Within hybrid DFT (HSE06), an In-on-Mg substitution (InMg) in rutile magnesium difluoride (space group P4_2/mnm) is found to have a distance between In and its nearest neighbor F in the +1 charge state of 2.05 angstrom, an off-center distance of the In dopant, charge state +1 of 0.00 angstrom, a distance between In and its nearest neighbor F in the -1 charge state of 2.33 angstrom and an off-center distance of the In dopant, charge state -1 of 0.37 angstrom.
An In-on-Ca substitution (InCa) in alpha-calcium difluoride was studied in DD-RSH-CAM, where its distance between In and its nearest neighbor F in the -4 charge state equals 2.59 angstrom, its off-center distance of the In dopant, charge state -4 equals 0.78 angstrom, its distance between In and its nearest neighbor F in the -5 charge state equals 2.61 angstrom and its off-center distance of the In dopant, charge state -5 equals 0.65 angstrom.